Computed values

crystal; symmetry; theory; result
SrCdInBi2; #166; r2SCAN; calculated band gap Eg 0.00 eV
MgTaO3; #62; r2SCAN; "density ρ 7.64 g cm⁻³; energy relative to the most stable decomposition products 19 meV/atom; cohesion energy 6.61 eV per atom"
MgNi3P2; #12; r2SCAN; "density ρ 5.83 g cm⁻³; energy relative to the most stable decomposition products -1 meV/atom; cohesion energy 4.35 eV per atom; electronic density of states at the Fermi level N(EF) 0.43 per eV per atom"
ZnGe2Sb2; C2/m; r²SCAN+rVV10; "modulus of rigidity 33 GPa; modulus of elasticity in tension 82 GPa"